Calculated properties

## zinc-blende GaAs (space group F-43m), Ga on As's site next to interstitial H, charge 0, spin 1/2, about Cs symmetry
hybrid DFT (HSE06) results
spin population summed over all As atoms: 0.37 electrons
spin population summed over all Ga atoms: 0.58 electrons
spin population summed over all H atoms: 0.05 electrons